First-principles data

We ran r2SCAN meta-GGA on CuYP₂ (P4/nmm) (r2SCAN-relaxed structure) and found that its mean Fermi velocity is 10.7 ×10⁵ m/s.
We ran LAK on Os₂SrP₂ (I4/mmm) (r2SCAN-relaxed structure) and found that its mean Fermi velocity is 5.49 ×10⁵ m/s.
We ran DFT (PBEsol) on antiperovskite InSc₃N (r2SCAN-relaxed structure) and found that its mean Fermi velocity is 3.47 ×10⁵ m/s.
When L12 In₃Sc (r2SCAN-relaxed structure) is calculated with LAK, the mean Fermi velocity is 8.86 ×10⁵ m/s.